First-principles data

formula  symmetry  case  method  substitutional energy [eV]
MgGeAs2  I-42d  Ta substituting for Ge, 1 in 8  r2SCAN+rVV10  0.80